First-principles data

amorphous ternary oxide containing indium and gallium in a mole ratio of 1 to 5, Ga atom (bonded to 5 O at 1.87 to 2.12 Å), sample 7, generated by quenching, no defect introduced by r2SCAN meta-GGA (remark: such values missed their lab check; a learned potential made the glass) => NQCC C_Q for Ga-71 23.1 MHz, EFG tensor asymmetry 0.53
amorphous Ga-Zn oxide (Ga:Zn = 5:1), Ga atom (neighbours O at 1.83, 1.94, 1.98 and 2.20 Å; H at 1.55 Å; nearest metal Ga at 3.00 Å; 1.55 Å from the defect) at interstitial H (charge -1; as H on metal; nearest metals Ga at 1.5 Å, Ga at 2.4 Å, Ga at 2.6 Å, Ga at 3.0 Å and Ga at 3.1 Å) by HSE06 on r2SCAN geometries (remark: such values missed their lab check; a learned potential made the glass; usually not the lowest form at this charge) => NQCC C_Q for Ga-71 -24.1 MHz, EFG tensor asymmetry 0.77
amorphous Ga-Zn oxide (Ga:Zn = 2:1), Ga atom (bonded to 4 O; 3.61 Å from the defect) at an O vacancy holding one H (charge -1; as H on metal; the missing O was bonded to 2 Ga and 1 Zn; nearest metals Ga at 1.7 Å, Zn at 2.0 Å, Ga at 2.5 Å, Zn at 3.0 Å and Ga at 3.1 Å) by r2SCAN meta-GGA (remark: such values missed their lab check; a learned potential made the glass; metals trap two of the electrons; the sign means little, as η is near 1) => NQCC C_Q for Ga-71 10.9 MHz, EFG tensor asymmetry 0.93